Calculated properties

compound & space group & method & result \\
\hline
La2Rh3IrGe4 & P-4m2, No. 115 & DFT (r2SCAN) & nearest-neighbour bond length d(Rh–Ge) 2.46 Å; nearest-neighbour bond length d(Ir–Ge) 2.47 Å; nearest-neighbour bond length d(La–Ge) 3.25 Å \\
Li3Ca2PaS6 & C2/m, No. 12 & DFT (r2SCAN) & nearest-neighbour bond length d(Li–S) 2.63 Å; nearest-neighbour bond length d(Pa–S) 2.65 Å; nearest-neighbour bond length d(Ca–S) 2.80 Å \\
NiPt9Ga2 & P4/mmm, No. 123 & DFT (r2SCAN) & nearest-neighbour bond length d(Ni–Pt) 2.73 Å; nearest-neighbour Pt–Pt distance 2.73 Å; nearest-neighbour bond length d(Pt–Ga) 2.76 Å \\
Ca2PdGa3 & Fmmm, No. 69 & DFT (r2SCAN) & nearest-neighbour bond length d(Pd–Ga) 2.54 Å; nearest-neighbour bond length d(Ca–Ga) 3.14 Å \\